First-principles data

A (001) slab of titanium germanide (TiGe) [Pnma] (slab: large) was studied in r2SCAN, where its E_ads(F) from r2SCAN equals -1.90 eV.
K replacing Ba in Ba5Si8O21 [C2/c] was studied in the study of a defect (r²SCAN, against HSE06's band edges, with one trapped carrier's self-interaction removed), where its defect formation energy for a midgap Fermi level, minimized over the allowed atomic chemical potentials equals -0.28 eV.
Within r²SCAN+rVV10, calcium terbium selenide (CaTb2Se4) [Pnma] is found to have a crystal density of 5.99 g/cm3 and a decomposition energy (negative if stable) of 12 meV per atom.
A (12-31) slab of calcium lanthanum aluminum sulfide (CaLa3AlS7) [P6_3] was studied in r2SCAN (remark: may be polar), where its surface energy σ equals 0.73 J/m2.
Within the study of adsorption in HSE06+D4 (starting from r²SCAN's structures), the (110) surface of BeGeAs2 [I-42d] is found to have a S* adsorption energy ΔE_ads (hybrid DFT, HSE06+D4) of -0.41 eV.
A (010) slab of niobium selenide (NbSe5) [Cmcm] was studied in r²SCAN+D4, where its surface energy σ equals 0.12 J/m2.
Within r2SCAN, an intermetallic FeCo4(310) slab [I4/m] is found to have a surface energy σ of 2.51 J/m2.
Within r²SCAN+rVV10, against HSE06's band edges, Mn replacing Sn in Cd2SnSiAs4 [I-4] is found to have a depth of the defect's deepest level from the nearer band edge of 0.25 eV.
barium praseodymium gallium sulfide (Ba2PrGaS5) [Fmmm] was studied in r2SCAN (remark: 4f moments left out), where its total magnetic moment per atom equals 0.00 Bohr magnetons per atom.
Mn2In2Ge [P-3m1] was studied in r2SCAN, where its theoretical band gap equals 0.00 eV.
Within HSE06, Ba4YCuW2O12 [R-3m] is found to have a theoretical band gap of 2.31 eV.
Zn2Al3CrO8 [R-3m] was studied in r2SCAN (remark: the magnetic order is undecided), where its maximum local magnetic moment equals 2.43 μB, its μ_0M_s equals 0.26 T and its energy by which FM order is favored over the best competing order equals -2 meV per magnetic atom.